DFT results

Calculations on CaMgScAg₃ in I4/mmm with GGA-PBEsol yield a bulk modulus of 62 GPa.